When Y2Te2S in R-3m is calculated with hybrid DFT (HSE06), the computed Eg is 1.3 eV.